When La5Pb3 (space group P6_3/mcm, no. 193) (lattice parameters set to La5Sn3 values) is calculated with PBEsol, the near-Fermi-level density of states (DOS, window half-width ≈ 0.4 eV) is 1.086 states/eV per atom. We ran r2SCAN on Ru11Rh (space group Pmm2, no. 25) and found that its near-Fermi-level density of states (DOS, window half-width ≈ 0.4 eV) is 0.816 states/eV per atom. In experiments on Fe (γ (fcc), Fm-3m), the ordered moment is 0.7 μB (for Fe, approximate, metastable γ-Fe at low temperature). We ran rSCAN on Fe (space group I4/mmm, no. 139) and found that its near-Fermi-level density of states (DOS, window half-width ≈ 0.4 eV) is 1.145 states/eV per atom and its largest on-site spin moment is 2.242 Bohr magnetons. We ran PBEsol on La4MnFe3Si4 (space group P-4m2) and found that its near-Fermi-level density of states (DOS, window half-width ≈ 0.4 eV) is 0.931 states/eV per atom, its spin polarization near the Fermi level is -18.82 % and its largest on-site spin moment is 1.300 Bohr magnetons. When Na9Sn4 (space group Cmcm) is calculated with PBEsol, the near-Fermi-level density of states (DOS, window half-width ≈ 0.4 eV) is 0.277 states/eV per atom. We ran r2SCAN on VSeTe (space group P-6m2) (P-6m2 order with 30% unlike pairs) and found that its near-Fermi-level density of states (DOS, window half-width ≈ 0.4 eV) is 0.403 states/eV per atom, its spin polarization near the Fermi level is 3.63 % and its largest on-site spin moment is 1.173 Bohr magnetons. We ran rev-vdW-DF2 on Ge2As2Te5 (space group P3m1, no. 156) (P3m1 chemical order, 29% hetero-pairs) and found that its near-Fermi-level density of states (DOS, window half-width ≈ 0.4 eV) is 0.170 states/eV per atom and its energy relative to the P-3m1 ordering with 29% unlike pairs is -2.320 meV per atom. When ZrMoTi2O8 (space group C222) is calculated with revPBE, the near-Fermi-level density of states (DOS, window half-width ≈ 0.4 eV) is 0.353 states/eV per atom, the spin polarization near the Fermi level is 76.77 % and the largest on-site spin moment is 1.242 Bohr magnetons. We ran PBE on ZrTi3Si4 (space group P21/m) (+1.5% uniaxial strain along [010]) (remark: doubtful: the average over energy may be far from the value at the Fermi level itself, and can even change the other way) and found that its near-Fermi-level density of states (DOS, window half-width ≈ 0.4 eV) is 0.401 states/eV per atom. We ran LAK on HfW2TiO8 (space group Pmmm, no. 47) and found that its near-Fermi-level density of states (DOS, window half-width ≈ 0.4 eV) is 0.568 states/eV per atom. When La2CoNi7Zn2 (space group P-6m2, no. 187) (+3% biaxial strain parallel to (0001)) is calculated with PBE, the near-Fermi-level density of states (DOS, window half-width ≈ 0.4 eV) is 0.906 states/eV per atom, the spin polarization near the Fermi level is -35.39 % and the largest on-site spin moment is 1.350 Bohr magnetons. When WMo6CrN8 (space group Pm, no. 6) (+2% (001) biaxial strain, out-of-plane dimension fixed) is calculated with LDA, the near-Fermi-level density of states (DOS, window half-width ≈ 0.4 eV) is 0.487 states/eV per atom, the energy relative to the unstrained structure is 20.11 meV per atom and the ⟨σ∥⟩ (tension positive) is 16.47 GPa. We ran vdW-DF-cx on WMoS2Te2 (space group Pm, no. 6) (uniaxial [010] strain of +0.8%) and found that its near-Fermi-level density of states (DOS, window half-width ≈ 0.4 eV) is 0.323 states/eV per atom. We ran LDA on Mo3ReS8 (space group Imm2, no. 44) (uniaxial [100] strain of +1.2%) and found that its near-Fermi-level density of states (DOS, window half-width ≈ 0.4 eV) is 0.246 states/eV per atom, its energy relative to the unstrained structure is 1.406 meV per atom and its tension-positive uniaxial stress is 2.159 GPa. When Ta2WC3 (space group C2/m, no. 12) is calculated with r2SCAN+SOC, the near-Fermi-level density of states (DOS, window half-width ≈ 0.4 eV) is 0.347 states/eV per atom. When Ta5P6 (space group P63/mcm) is calculated with PBE, the near-Fermi-level density of states (DOS, window half-width ≈ 0.4 eV) is 0.418 states/eV per atom.